First-principles data

formula	symmetry	functional	result
Mg4Rh5Sn intermetallic	P4/mmm, tetragonal	r²SCAN	average Bader volume per Mg atom 5.2 Å3; average Bader volume per Rh atom 23.2 Å3; average Bader volume per Sn atom 14.9 Å3
Sr5Cr2N7	P-1	r²SCAN	average Bader volume per Sr atom 17.7 Å3; average Bader volume per Cr atom 8.0 Å3; average Bader volume per N atom 17.5 Å3
ScNiSn intermetallic	P-62m, hexagonal	r²SCAN	average Bader volume per Sc atom 11.3 Å3; average Bader volume per Ni atom 18.2 Å3; average Bader volume per Sn atom 23.1 Å3
yttrium copper germanide Y4CuGe8	Pmm2, orthorhombic	r²SCAN	average Bader volume per Y atom 15.7 Å3; average Bader volume per Cu atom 14.6 Å3; average Bader volume per Ge atom 23.6 Å3